Calculations on MoZrLiNaO6 (R3) with MACE-MPA-0 (machine-learned potential) yield a single-crystal elastic constant C44 of 48.58 GPa, a highest phonon frequency at q = 0 for the cell used in the calculation of 845.3 cm^-1, an enthalpy of mixing ΔH_mix from the R3 end members Li2ZrMoO6 and Na2ZrMoO6 of 11.32 meV/atom, a Poisson's ratio (Voigt–Reuss–Hill average) of 0.274, a longitudinal wave speed c_L in a polycrystal of 6.122 km/s and a shear sound speed (polycrystalline) of 3.415 km/s.

With PET-OMAD-S (machine-learned potential), we obtain for BiPbAg2Li4 (R3m) a single-crystal elastic constant C44 of 15.07 GPa, a Poisson's ratio (Voigt–Reuss–Hill average) of 0.345, a longitudinal wave speed c_L in a polycrystal of 2.938 km/s, a shear sound speed (polycrystalline) of 1.429 km/s and a Debye characteristic temperature from elastic data of 180.5 K.

With PET-OMat-S (machine-learned potential), we obtain for CoAg (P-6m2) a single-crystal elastic constant C44 of 32.19 GPa, a Poisson's ratio (Voigt–Reuss–Hill average) of 0.345, a longitudinal wave speed c_L in a polycrystal of 4.378 km/s, a shear sound speed (polycrystalline) of 2.131 km/s and a Debye characteristic temperature from elastic data of 291.9 K.

With MACE-MPA-0 (machine-learned potential), we obtain for Cu2AgNi (P-3m1) a single-crystal elastic constant C44 of 33.20 GPa, a Poisson's ratio (Voigt–Reuss–Hill average) of 0.346, a longitudinal wave speed c_L in a polycrystal of 4.345 km/s, a shear sound speed (polycrystalline) of 2.107 km/s and a Debye characteristic temperature from elastic data of 296.8 K.